DFT results

We ran PBEsol on BaAu$_2$PbTe$_4$ (space group I222, orthorhombic) (remark: doubtful: it relaxed to a cell whose proportions differ from the given one's by over 8%; without LO-TO splitting) and found that its top optical phonon is 161 cm⁻¹.
We ran PBEsol on YZrSnC (space group P$\bar{6}$m2, hexagonal) (remark: without LO-TO splitting) and found that its top optical phonon is 500 cm⁻¹.
When Mn$_3$Ge (space group I4/mmm, tetragonal) ((100) plane strained biaxially by -1%) is calculated with r2SCAN (remark: not the ground state; without LO-TO splitting), the top optical phonon is 282 cm⁻¹.
We ran r2SCAN on SrAgAuGe2 (space group I-4m2) (remark: without LO-TO splitting) and found that its top optical phonon is 217 cm⁻¹.
We ran PET-OMAD-S (machine-learned potential) on Sc$_2$BiAs (space group R$\bar{3}$m, rhombohedral) (remark: without LO-TO splitting) and found that its top optical phonon is 230 cm⁻¹.
When SnGe$_3$Si$_6$ (space group I$\bar{4}$m2, tetragonal) is calculated with LDA (remark: without LO-TO splitting), the top optical phonon is 477 cm⁻¹.
We ran LDA on CaTlSCl (space group R3m, rhombohedral) (remark: without LO-TO splitting) and found that its top optical phonon is 270 cm⁻¹.
We ran r2SCAN on Hf$_2$WAl$_3$ (space group R$\bar{3}$m, rhombohedral) (ε_[0001] = +3%, uniaxial) (remark: without LO-TO splitting) and found that its top optical phonon is 501 cm⁻¹.
We ran r2SCAN on SrPbMgO$_2$ICl (space group Cm, monoclinic) (cell parameters taken from SrPbCdO$_2$ICl) (remark: without LO-TO splitting) and found that its top optical phonon is 571 cm⁻¹.
When Mg$_2$SeI$_2$ (space group P$\bar{3}$m1, trigonal) is calculated with PET-OMAD-S+D3(BJ) (machine-learned potential) (remark: without LO-TO splitting), the top optical phonon is 311 cm⁻¹.
We ran rVV10 on KSnFI$_2$ (space group P2$_1$/m, monoclinic) ((001) plane strained biaxially by -1.5%) (remark: without LO-TO splitting) and found that its top optical phonon is 368 cm⁻¹.
We ran HSE06 on PtFe$_2$ (space group Fm$\bar{3}$m, cubic) (remark: without LO-TO splitting) and found that its top optical phonon is 197 cm⁻¹.
We ran vdW-DF-C09 on TiIrBi (space group F$\bar{4}$3m, cubic) (at 2 GPa) (remark: without LO-TO splitting) and found that its top optical phonon is 200 cm⁻¹.
When In$_6$GaSb$_7$ (space group R3m, rhombohedral) is calculated with PET-MAD-S 1.6 (machine-learned potential) (remark: without LO-TO splitting), the top optical phonon is 205 cm⁻¹.
When ScZn$_5$ (space group F$\bar{4}$3m, cubic) is calculated with r2SCAN (remark: without LO-TO splitting), the top optical phonon is 289 cm⁻¹.
When NaCN (space group Pnma, orthorhombic) is calculated with HSE06 (remark: without LO-TO splitting), the top optical phonon is 2195 cm⁻¹.
We ran r2SCAN on HfTa$_2$MoO$_6$ (space group R3, rhombohedral) (remark: without LO-TO splitting) and found that its top optical phonon is 611 cm⁻¹.
We ran PBEsol on YScAl$_2$N$_4$ (space group C2/m, monoclinic) (remark: without LO-TO splitting) and found that its top optical phonon is 666 cm⁻¹.
We ran PBEsol on MgZrRhZn (space group F$\bar{4}$3m, cubic) (remark: without LO-TO splitting) and found that its top optical phonon is 274 cm⁻¹.
When Pb$_2$CdSn$_3$Se$_6$ (space group C2/m, monoclinic) (cell parameters taken from Pb$_2$CdSn$_3$S$_6$) is calculated with PBEsol (remark: without LO-TO splitting), the top optical phonon is 169 cm⁻¹.
When Ta2Pt (space group I4/mcm) is calculated with PBEsol (remark: without LO-TO splitting), the top optical phonon is 281 cm⁻¹.
When Cs$_2$SrMnBr$_6$ (space group Fm$\bar{3}$m, cubic) is calculated with PBEsol (remark: without LO-TO splitting), the top optical phonon is 176 cm⁻¹.
We ran MACE-MPA-0 (machine-learned potential) on Sc2NiTl (space group P4/mmm) (remark: without LO-TO splitting) and found that its top optical phonon is 197 cm⁻¹.
We ran r2SCAN on In$_3$GaTeS$_3$ (space group Pm, monoclinic) (remark: without LO-TO splitting) and found that its top optical phonon is 336 cm⁻¹.
We ran PBEsol on Rh7Ga (space group Fm-3m) (+2.4% uniaxial strain along [001]) (remark: without LO-TO splitting) and found that its top optical phonon is 266 cm⁻¹.
When Ba$_2$Cd$_2$As$_2$O (space group I4/mmm, tetragonal) is calculated with MACE-MPA-0 (machine-learned potential) (remark: without LO-TO splitting), the top optical phonon is 325 cm⁻¹.
We ran r2SCAN on Co$_4$Zn (space group I4/m, tetragonal) (at 16 GPa) (remark: without LO-TO splitting) and found that its top optical phonon is 308 cm⁻¹.
When α-MoO$_3$ is calculated with rVV10 (remark: without LO-TO splitting), the top optical phonon is 1004 cm⁻¹. In experiments on it, the highest zone-centre phonon is 996 cm⁻¹ (298 K, b_u Mo-O stretch, infrared).
We ran r2SCAN on Sn$_2$Pb$_3$Se$_6$ (space group C2, monoclinic) (remark: without LO-TO splitting) and found that its top optical phonon is 164 cm⁻¹.
When BaSrNiGa (space group R3m) (at 2 GPa) is calculated with r2SCAN (remark: without LO-TO splitting), the top optical phonon is 208 cm⁻¹.
When Y3FeSb (space group Pm-3m) is calculated with LDA (remark: without LO-TO splitting), the top optical phonon is 186 cm⁻¹.
We ran r2SCAN on LuRu$_2$B$_2$ (space group I4/mmm, tetragonal) (remark: without LO-TO splitting) and found that its top optical phonon is 588 cm⁻¹.